PET-OMat-S (machine-learned potential) run on Au2ZnGa2 (P-3m1, trigonal) finished: cell volume per atom = 18.7 Å³ per atom
HSE12 run on HfTiSe3Te (P3m1, trigonal), antimony on the tellurium site, 1/4 substitution finished: near-Fermi-level density of states (DOS, window half-width ≈ 0.4 eV) = 0.217 states/eV per atom
HSE run on Ga2Al2P3As (P3m1, trigonal), (11-20) surface, film 5.8 angstroms in thickness finished: calculated smallest valence-to-conduction band gap at the same k-point = 1.852 eV
GGA-PBEsol run on MnNi3 (I4/mmm, tetragonal), (100) surface, film 5.2 angstroms in thickness (remark: not the ground state) finished: E_vac − EF = 4.81 eV
r²SCAN run on vanadium monosulfide (VS) (P-6m2, hexagonal), (11-20) surface, film 6.2 angstroms in thickness (remark: doubtful) finished: γ_surf = 0.98 J/m2
WC run on molybdenum mononitride (MoN) (P63/mmc, hexagonal) finished: near-Fermi-level density of states (DOS, window half-width ≈ 0.4 eV) = 0.421 states/eV per atom
GGA-PBEsol run on Ca8As5S (I-4, tetragonal), neutral vacant calcium site (site 1 of 2), pure-element reservoirs, 28-atom supercell (remark: doubtful: this method may have relaxed the cell to another structure than the given one) finished: E_form = 3.26 eV
rev-vdW-DF2 run on Ba6RhSb2 (P31m), neutral Sb interstitial, 27-atom cell, from the pure elements (remark: doubtful: it includes the strain energy of another functional's geometry) finished: E_form = -1.47 eV